Simulation summary

An ordered alloy formed by replacing 1 out of every 16 W atoms with Si in tungsten (Im-3m) (neutral W15Si supercell, space group Pm-3m, uniaxial tension along [100], transverse stresses relaxed) was studied in r2SCAN, where its shortest interatomic distance d(W–W) at the highest stress for pairs that were neighbours before straining equals 2.78 Å, its largest separation of initially neighboring tungsten atoms at the highest stress reached equals 3.60 Å, its shortest W–Si bond length at peak stress among bonds present in the unstrained crystal equals 2.78 Å and its max. W-Si interatomic distance at max. stress (zero-strain neighbor list) equals 3.59 Å.